When Mg2In (P-62m) is calculated with rSCAN, the calculated E_gap is 0.0 eV. As measured, it has a band gap of 0 eV (a metal, no gap).